DFT results

Within r2SCAN, CdMg$_2$O$_3$ (Cc) is found to have a Cd 4d orbital occupancy per atom of 10, a Cd 4d-band center vs. VBM (occupied states) of -6.16 eV, an O 2p orbital occupancy per atom of 5.5 and an O 2p-band center vs. VBM (occupied states) of -1.47 eV.

ZnY$_2$O$_4$ (C2/m) was studied in r2SCAN, where its hole eff. mass (8° from a) equals 1.1 m_e, its b-axis hole effective mass equals 2.6 m_e and its m$_h$* (8° from c*) equals 6.8 m_e.

Within r2SCAN, CrScMgS$_4$ (Imma) is found to have a bulk modulus divided by modulus of rigidity of 2.60, a speed of sound (longitudinal) of 6.42 km/s, a shear-wave speed c$_s$ of 3.24 km/s, a mean sound velocity v$_m$ of 3.63 km/s, a Debye temp. of 397 K and a κ$_{ph}$,min of 0.97 W/(m K).

Within r2SCAN+rVV10, La6AuTe5 (C2/m) is found to have a formation energy of -1.68 eV atom⁻¹.

SnCo$_2$LaN (Cmcm) was studied in r2SCAN, where its first-neighbor distance r(Co–N) equals 1.76 Å, its first-neighbor distance r(Co–Sn) equals 2.60 Å and its first-neighbor distance r(La–N) equals 2.74 Å.

Within r2SCAN+U shifted to the HSE06 gap, In$_2$MnO$_5$ (Pnma) is found to have an index of refraction for a-polarized light (589 nm) of 2.38, a refractive index along the b axis at 589 nm of 2.56 and an index of refraction along c at a wavelength of 589 nm of 2.36.

Heusler AlMnPd$_2$ was studied in r2SCAN, where its bulk modulus K equals 155 GPa.

Cu7Ge3 (C2/m) was studied in r2SCAN, where its C44 equals 35.1 GPa, its C55 equals 36.6 GPa, its C66 equals 47.7 GPa, its C15 equals -5.6 GPa, its C25 equals 0.3 GPa and its C35 equals 7.3 GPa.

Al2AmCmO6 (Imm2) was studied in r2SCAN, where its E above hull equals 9 meV per atom, its cohesive energy (E$_{coh}$) equals 6.41 eV atom⁻¹, its crystallographic density D$_x$ equals 10.06 g/cm^3, its total magnetization equals 1 μB per formula unit and its formation energy with SOC equals -3.385 eV atom⁻¹.

Sn$_2$In$_2$KBr$_7$ (Imm2) was studied in r2SCAN+rVV10 shifted to the HSE06 gap, where its long-wavelength refractive index equals 2.36, its high-frequency relative permittivity equals 5.58, its real refractive index (589 nm) equals 2.95, its birefringence in the long-wavelength limit equals 0.154, its optical birefringence at 589 nm equals 0.351 and its direct-transition absorption onset at α = 1 × 10⁴ cm⁻¹ equals 2.02 eV.

Within r2SCAN+rVV10, W$_3$InTe$_3$ (P6$_3$/m) is found to have an In 5s PDOS at E$_F$ (states/eV/In atom) of 0.001, an In 5p PDOS at E$_F$ (states/eV/In atom) of 0.047, a W 5d PDOS at E$_F$ (states/eV/W atom) of 0.11, a Te 5s PDOS at E$_F$ (states/eV/Te atom) of 0.002 and a Te 5p PDOS at E$_F$ (states/eV/Te atom) of 0.019.

Within r2SCAN, Sr3Ag4Zn4 (Immm) is found to have a first-neighbor distance r(Ag–Zn) of 2.61 Å and a first-neighbor distance r(Sr–Ag) of 3.39 Å.